Computed values

PBEsol gives randomly located hafnium vacancy defects (V_Hf) in hafnium(III) nitride (Fm-3m) (2.9 per 100 lattice sites, or 6% of the Hf sites) a typical Hf–Hf NN distance of 3.10 Å, a typical nearest-neighbor distance from Hf to N of 2.20 Å and a typical N–N NN distance of 3.10 Å.